DFT results

Pb<sub>4</sub>STe<sub>2</sub>Se (space group C2/m, No. 12); GFN1-xTB (tight binding); ΔE<sub>mix</sub> vs. R-3m Pb<sub>4</sub>SSe<sub>3</sub> and R-3m Pb<sub>4</sub>STe<sub>3</sub>: -6.129 meV atom⁻¹